* α-titanium(II) oxide (space group C2/m, no. 12), (100)-oriented surface, 9.7 Å thick layer: r²SCAN vacuum work function 2.6 eV; vs observed: TiO (phase not stated): work function = 4.7 eV (photoemission spectroscopy)
* CaPbS2 (space group R-3m), (11-20) surface, 4.1 Å film: LDA (remark: doubtful: it includes the strain energy of another functional's geometry) surface energy γ 0.6 J m⁻²
* Ti2ZrCN2 (space group I4mm, no. 107), (110)-oriented surface, 4.4 Å thick layer: LDA vacuum work function 3.2 eV
* Hf2TiS6 (space group C2/m, no. 12), 2D sheet, 1L: PBE+D3(BJ) theoretical band gap 0.6 eV